Calculated properties

crystal  symmetry  theory  remark  calculated band gap [eV]
SmAg4Cd2  I4/mmm  r2SCAN meta-GGA  4f levels left out  0.00